HSE06 predicts that the (001) facet of PdScY (space group Pnma) (12.5 Å film) (remark: doubtful: it includes the strain energy of another functional's geometry) has a surface formation energy of 1.2 J m⁻². optB88-vdW gives a neutral fluorine interstitial defect (F$_{i}$) in Ba$_2$H$_3$I (space group P$\bar{3}$m1) (24-atom cell, from the pure elements) an E$_f$ of -3.3 eV.